Simulation summary

Crystal  Symmetry  Case  Theory  Lattice constant c [Å]  Density [g/cm³]  Mean distance to the nearest neighbour [Å]  Shortest distance from As to its first shell of neighbours [Å]  Longest distance from As to its first shell of neighbours [Å]  Strain normal to the (100) plane [%]
LaIrAs  I41md  -2% biaxial strain in the (100) plane  DFT-r2SCAN  14.63  10.31  2.674  2.414  2.465  2.515